[AM05] Na3SbSe2S2 (Fmm2): electron effective mass = 0.76 m_e
[DFT (PBE)] Hf2ZrCN2 (P-3m1), (10-10) surface, 11.3 Å film: calculated VBM–CBM gap = 0.00 eV
[SevenNet-0 (machine-learned potential)] YbSi (Cmcm), neutral ytterbium vacancy defect, 32-site supercell, μ_Si at the Si-rich limit: formation enthalpy = 0.97 eV
[DFT (PBEsol)] CoFe (Cmmm), (010) surface, 6.0 Å film: mean nearest-neighbour (NN) spacing = 2.380 Å, separation of the film's two opposite outermost atomic planes = 4.016 Å, minimum distance between any two atoms = 2.348 Å
[DFT (PBE)] NaLiGe2Si2N6 (Cm), C substituting for N (next to 2 Ge), 16.7% C: unit-cell parameter a = 5.599 Å, lattice parameter b = 9.867 Å, c = 5.043 Å, ⟨d⟩ from the doped site to its 2 NNs = 1.879 Å, atomic volume change ΔΩ/Ω0 = 2.586 %
[revPBE] Ta2AgAl5 (P4/mmm), platinum on the silver site, site fraction 1/4 (remark: doubtful: it includes the strain energy of another functional's geometry): substitution energy E_sub = -2.13 eV
[MACE-MPA-0 (machine-learned potential)] GeSiN2O (Cm), neutral oxygen vacancy defect (next to 2 Si), 30-site supercell, all Δμ = 0 relative to the elemental phases: formation enthalpy = 6.07 eV
[rev-vdW-DF2] Nb2CP (P63/mmc), (11-20) surface, 8.2 Å film (remark: doubtful: it includes the strain energy of another functional's geometry): surface energy σ = 2.83 J m-2
[PBE+D3(BJ)] MoSeTe (Pmn2_1), two-dimensional structure, thickness 1 layer: heat of formation = -0.27 eV per atom
[SevenNet-l3i5 (machine-learned potential)] monoclinic GaAlO3, (100) surface plane, thickness t = 11.5 Å: surface energy σ = 0.65 J m-2
[DFT-LDA] CaI2 (Pnnm), (001) surface, 11.4 Å film: EA = 2.74 eV
[DFT (r2SCAN)] LiYS2 (R-3m), neutral S vacancy, 28-atom cell, from the pure elements (remark: doubtful: it includes the strain energy of another functional's geometry): formation enthalpy = 5.11 eV
[DFT (PBEsol)] ordered Sr0.5Ca0.5Mo0.5W0.5O4 (I-4): direction-averaged hole mass mh (harmonic mean) = 2.442 m_e
[WC] Cu3Sn (P6_3/mmc), (0001) surface plane, thickness t = 4.3 Å (remark: doubtful: it includes the strain energy of another functional's geometry): surface energy σ = 1.13 J m-2
[DFT (PBEsol)] ordered Sc0.5In0.5N (P4/mmm), (110) surface plane, thickness t = 6.8 Å: mean nearest-neighbour (NN) spacing = 2.223 Å, separation of the film's two opposite outermost atomic planes = 4.614 Å, minimum distance between any two atoms = 2.168 Å
[DFT (PBEsol)] Sn2S3Se (Ima2): calculated largest energy gap near the Fermi level = 0.737 eV, calculated gap between the highest occupied and lowest unoccupied levels = 0.737 eV